r²SCAN run on FeSiB (space group C2/m) finished: total magnetic moment per atom = 0.0 μB/atom
PBEsol run on La2SnS5 (space group No. 55) finished: total magnetic moment per atom = 0.0 μB/atom
r²SCAN run on Ra3Te2O9 (space group No. 194) finished: total magnetic moment per atom = 0.0 μB/atom
r2SCAN+rVV10 run on Na3In2Sb3 (space group No. 63) finished: total magnetic moment per atom = 0.0 μB/atom
r²SCAN run on ordered Sr0.125Ca0.875VO2 (space group No. 5) finished: total magnetic moment per atom = 0.0 μB/atom
HSE06 run on Ca23MgGe4O32 (space group No. 65) finished: total magnetic moment per atom = 0.0 μB/atom
r²SCAN run on AuAsSe (space group Pnma) finished: total magnetic moment per atom = 0.0 μB/atom
r²SCAN run on Ag16Cu8AuO4(PO4)7 (space group No. 1) (remark: the magnetic order is undecided) finished: total magnetic moment per atom = 0.1 μB/atom
r²SCAN run on Fe3In (space group Pm-3m) finished: total magnetic moment per atom = 1.9 μB/atom
r²SCAN run on Zr2TaGe2 (space group No. 127) finished: total magnetic moment per atom = 0.0 μB/atom
r²SCAN run on BaAl2Ge2 (space group No. 139) finished: total magnetic moment per atom = 0.0 μB/atom
r²SCAN run on InNbTeO5(TeO3) (space group Pca21) finished: total magnetic moment per atom = 0.0 μB/atom
r²SCAN run on NbMn3Pd12 (space group No. 123) (remark: the magnetic order is undecided) finished: total magnetic moment per atom = 0.9 μB/atom
optB86b-vdW run on YAl16Sb15O48 (space group No. 146) finished: total magnetic moment per atom = 0.0 μB/atom
optB86b-vdW run on BiAsSe3 (space group No. 160) finished: total magnetic moment per atom = 0.0 μB/atom
r²SCAN run on SmTh3N4 (space group Pm-3m) (remark: 4f moments left out) finished: total magnetic moment per atom = 0.0 μB/atom
r²SCAN run on ScZrP (space group Pnma) (remark: the magnetic order is undecided) finished: total magnetic moment per atom = 0.0 μB/atom
r²SCAN run on TaO2 (space group I41/a) finished: total magnetic moment per atom = 0.0 μB/atom
r2SCAN+U run on Sr2CrO4 (space group No. 71) finished: total magnetic moment per atom = 0.0 μB/atom
r2SCAN+U run on Sr8CaCu7F32 (space group No. 71) (remark: the magnetic order is undecided) finished: total magnetic moment per atom = 0.0 μB/atom
r²SCAN run on Mn8Ni9Al18Sb (space group C2/m) (remark: the magnetic order is undecided) finished: total magnetic moment per atom = 0.7 μB/atom
PBEsol run on SrAg9Zn2 (space group No. 141) finished: total magnetic moment per atom = 0.0 μB/atom
r²SCAN run on Ce5Si3 (space group No. 193) finished: total magnetic moment per atom = 1.0 μB/atom
r2SCAN+rVV10 run on LuCuO2 (space group No. 166) finished: total magnetic moment per atom = 0.0 μB/atom